DFT results

With r²SCAN, we obtain for a sheet of Hf2ZrSeS5 (remark: doubtful: it includes the strain energy of another functional's geometry) an enthalpy of mixing from the two-dimensional end members Hf2ZrS6 and Hf2ZrSe6 of the same structure type of -0.878 meV per atom.